Ag4Au3Sn2 (C2/m) / r²SCAN / Sn quadrupolar asymmetry parameter ηQ: 0.38
Nb3Rh2Ir3 (Immm) / r²SCAN / Rh quadrupolar asymmetry parameter ηQ: 0.31
hexagonal BaPd3Pt2 (P6/mmm) / r²SCAN / Pd quadrupolar asymmetry parameter ηQ: 0.31
Fe3Rh2Ir6 (P-1) / r²SCAN / Rh quadrupolar asymmetry parameter ηQ: 0.14
ZrPdPt4 (Cmcm) / r²SCAN / Pd quadrupolar asymmetry parameter ηQ: 0.05
hexagonal Y3Mg3PtZn2 (P-62m) / r²SCAN / Y quadrupolar asymmetry parameter ηQ: 0.19
tetragonal Sr5Ag2Ga (I4/mcm) / r²SCAN / Ag quadrupolar asymmetry parameter ηQ: 0.56 / principal component of the electric field gradient at the gallium site: 0.99 ×10²¹ V/m² / Ga quadrupolar asymmetry parameter ηQ: 0.00 / absolute value of the nuclear quadrupole coupling constant of gallium: 4.10 MHz / highest NQR transition frequency for Ga: 2.05 MHz
monoclinic FePd3Pt4 (C2/m) / r²SCAN / Fe quadrupolar asymmetry parameter ηQ: 0.15
Pt3Sn2Bi (Cmcm) / r²SCAN / Bi quadrupolar asymmetry parameter ηQ: 0.11
monoclinic BaSr3Ir2 (C2/m) / r²SCAN+rVV10 / Ba quadrupolar asymmetry parameter ηQ: 0.22
orthorhombic ScRuAuZn (Pmmm) / r²SCAN / Ru quadrupolar asymmetry parameter ηQ: 0.07
Zr3IrAu2Zn3 (P-62m) / r²SCAN / Zr quadrupolar asymmetry parameter ηQ: 0.40 / principal component of the electric field gradient at the iridium site: 36.8 ×10²¹ V/m² / Ir quadrupolar asymmetry parameter ηQ: 0.00